DFT results

| compound | space group | theory | lattice constant a [Å] | c [Å] | density [g/cm^3] | mean nearest-neighbour distance [Å] | mean separation ⟨d⟩ between palladium and its 12 closest neighbors [Å] |
|---|---|---|---|---|---|---|---|
| ordered Mg₀.₅Zn₀.₅Pd | P4/mmm | DFT (PBEsol) | 4.105 | 3.429 | 8.695 | 2.674 | 2.750 |